1. Al5P2AsSb2 (Imm2), (100) surface, 4.1 Å film: HSE06 VBM depth below vacuum 6.05 eV
2. MgLa2Pd2 (P4/mbm, No. 127), neutral magnesium vacancy, 30-atom cell, from the pure elements: SG4 (remark: doubtful: it includes the strain energy of another functional's geometry) formation energy E_f 1.59 eV
3. ZrFeZn4 (F-43m, No. 216), ruthenium-for-iron substitution, 1 in 4: HSE12 theoretical max. energy gap near EF 0.367 eV, theoretical E_LUMO − E_HOMO 0.367 eV
4. MgFeRhPt (F-43m, No. 216): PET-OMat-S (machine-learned potential) min. optical phonon freq. at Γ (imag. as negative) 138.9 cm^-1
5. cadmium diiodide, mercury-for-cadmium substitution in a sheet, 1 in 12: PBEsol theoretical max. energy gap near EF 1.912 eV, theoretical E_LUMO − E_HOMO 1.912 eV
6. LaPd2Ga(11-20) slab (R-3m, No. 166), 6.6 Å film: rev-vdW-DF2 (remark: doubtful: it includes the strain energy of another functional's geometry) surface formation energy 1.27 J/m2
7. ordered Sn0.5Ge0.0625Si0.4375 (P-4, No. 81), arsenic-for-tin substitution (site 2 of 4), 1 in 16: HSE06 theoretical E_LUMO − E_HOMO 0.000 eV
8. In3GaSe2S2 (P3m1, No. 156), tellurium-for-sulfur substitution (site 4 of 4), 1 in 12: LDA theoretical max. energy gap near EF 0.374 eV, theoretical E_LUMO − E_HOMO 0.374 eV
9. Ag6BiSbS4Se4 (P1, No. 1): LDA (remark: doubtful: it includes the strain energy of another functional's geometry) heat of formation -0.01 eV/atom
10. KNa2P(110) slab (Fm-3m, No. 225), 10.1 Å film: PBEsol EA 2.42 eV
11. CoNi2Cu5 (R3m): PBEsol C13 112.7 GPa, C33 336.3 GPa, C44 62.60 GPa, max. atomic spin moment ms 1.633 μB, νH 0.325, longitudinal wave speed cL in a polycrystal 5.582 km s⁻¹
12. Sr2SeI2 (C2/m, No. 12): PET-OMAD-S+D3(BJ) (machine-learned potential) bulk modulus B0 25 GPa